{"formula": "Bi3AsS6", "sg": "Cmc2_1, No. 36", "xc": "r2SCAN+rVV10", "volume per atom [Å3/atom]": 25.5}
{"formula": "Ge2Br3Cl", "sg": "C2/m, No. 12", "xc": "r2SCAN+rVV10", "volume per atom [Å3/atom]": 29.4}